Computed values

WAlS4 in C2/m, no. 12 was studied in r²SCAN, where its energy of formation equals -0.80 eV per atom.
Y2O2IBr in C2/m, no. 12 was studied in r2SCAN+D3(BJ), where its hole mass (harmonic mean over directions) equals 0.803 m_e, its highest zone-centre vibration of the computed cell equals 516.7 cm⁻¹ and its energy of mixing from YOBr and YOI in the R-3m structure equals -3.272 meV/atom.